Simulation summary

WHgO4 (I41/a, no. 88) by DFT (PBEsol) -> static dielectric constant 18.9
AlAgS2 (P3m1, no. 156) by DFT (PBEsol) -> static dielectric constant 19.7
MgAg2SiS4 (I-42m), at 4 GPa by DFT (PBEsol) -> static dielectric constant 8.3
MgCdZn3Se5 (R3m) by r2SCAN meta-GGA -> static dielectric constant 9.1
ZrO2 (P42/nmc, no. 137), +1.5% shear strain between [100] and [001] by DFT (PBEsol) -> static dielectric constant 50.4 [experimental value: unstrained ZrO2 (tetragonal, P42/nmc): static permittivity 26 (ceramic, 298 K, at 100 kHz)]
IrLiSe2 (P-3m1, no. 164) by DFT (PBEsol) (remark: doubtful) -> static dielectric constant 20.0
AlYO3 (Imma, no. 74), -1% uniaxial strain along [100] by r2SCAN meta-GGA -> static dielectric constant 20.7 [experimental value: unstrained AlYO3 (Pnma): static permittivity 16 (300 K, at 10 GHz)]
Pt2Ti2GeSi (R3m, no. 160) by DFT (PBEsol) (remark: doubtful) -> static dielectric constant 23.5
PbBiVO5 (P-1), at 10 GPa by DFT (PBEsol) -> static dielectric constant 26.5
MgSe (P42/mnm, no. 136), +1.6% biaxial strain in the (100) plane, other dimensions held by DFT (PBEsol) -> static dielectric constant 7.2
AlInSrSe4 (P4/nbm, no. 125) by DFT (PBEsol) -> static dielectric constant 10.5
Cu2SrSiS3Se (P1, no. 1), +0.8% biaxial strain in the (001) plane by DFT (PBEsol) -> static dielectric constant 12.7
ZnO (P3m1, no. 156) by r2SCAN meta-GGA (remark: doubtful) -> static dielectric constant 9.2 [experimental value: ZnO (P63mc): static permittivity 9.26]
Ba2AuO2Br (R-3m) by BLYP -> static dielectric constant 9.5
Ba7SrSi16 (Pm) by r2SCAN meta-GGA (remark: doubtful) -> static dielectric constant 17.4
SnCa2F8 (C2/m, no. 12), +0.75% shear strain between [010] and [001] by r2SCAN meta-GGA -> static dielectric constant 7.1
SnZnF6 (R-3, no. 148) by r2SCAN meta-GGA -> static dielectric constant 5.9
orthorhombic BaSi2 (Pnma), +1.6% biaxial strain in the (010) plane by r2SCAN meta-GGA (remark: doubtful) -> static dielectric constant 17.5
ZnSe, +3% uniaxial strain along [001] by r²SCAN+D3(BJ)-ATM -> static dielectric constant 9.4 [experimental value: unstrained ZnSe (cubic, F-43m): static permittivity 9.12 (single crystal, 298 K, constant stress)]
MgK2GeS4 (I-42m, no. 121) by r²SCAN+D3(BJ)-ATM -> static dielectric constant 7.2
Ca2MgF6 (P-31m, no. 162), -1.5% uniaxial strain along [0001] by DFT (PBEsol) -> static dielectric constant 7.3
ZnNaKTe2 (I-4m2, no. 119) by DFT (PBEsol) (remark: doubtful) -> static dielectric constant 19.6
HfMgSiO5 (Cc, no. 9) by r²SCAN+D3(BJ)-ATM -> static dielectric constant 10.7
Mg5S4Te (I-4m2) by r²SCAN+D3(BJ)-ATM -> static dielectric constant 6.6